Calculated properties

1. CsRb₂MgBr₅ in #71: r2SCAN+D3(BJ) E_f -2.09 eV/atom
2. MgVO₃ in #63, under biaxial strain of +1.6% in the (100) plane: LDA largest single-site spin moment (m_max) 1.111 μB
3. SrCo₂Ge₂ in #139, using the SrRu₂Ge₂ cell parameters: optPBE-vdW net spin moment 0.22 μB per atom
4. NaIr₂ in #227, using the NaPt₂ cell parameters: HSE06 theoretical Eg 0.00 eV
5. GaAl6Sb7 in R3m: HSE06 theoretical Eg^dir 1.376 eV, directional harmonic mean hole mass ⟨1/mh*⟩⁻¹ 0.180 mₑ
6. AuAg₂ in #12, under biaxial strain of -1.5% in the (001) plane: EAM (force field) average volume per atom 16.8 Å^3/atom
7. Ti₂MoC in #12: MACE-MPA-0 (machine-learned potential) average volume per atom 13.3 Å^3/atom
8. TiAs₂O₆H₂ in #147: HSE06+D3(BJ) theoretical Eg 4.55 eV
9. BaAu2Ga2 in I4/mmm: r2SCAN+SOC electronic density of states near the Fermi level (within about 0.2 eV) 0.531 states/eV per atom
10. Ti2PdNi3Al2 in P-4m2, +3% shear strain between [001] and [100]: r2SCAN lowest optical phonon frequency at Γ (imaginary shown as negative) 78.17 cm⁻¹
11. Pb₂TeI₂ in #166: AK13 directional harmonic mean hole mass ⟨1/mh*⟩⁻¹ 0.486 mₑ
12. MgYNiCu in #216: r2SCAN electron-phonon mass enhancement parameter λ 0.627, mean free path le of conduction electrons at 300 K 4.510 nm